DFT results

compound, symmetry, case, method, density of electronic states g(E) within roughly 0.2 eV on either side of the Fermi level [states/eV per atom]
Cd3B2Pb3C2, P-6m2, at a pressure of 4 GPa, SCAN, 0.353